Computed values

Ga6AlN7 (space group Cm) by vdW-DF3-opt1 → calculated widest gap near the Fermi level 1.953 eV, calculated gap between filled and empty levels 1.953 eV